hexagonal AuBaO2(11-20) surface (P63/mmc), thickness t = 10.5 Å; MACE-MPA-0 (machine-learned potential); surface energy γ 0.4 J/m²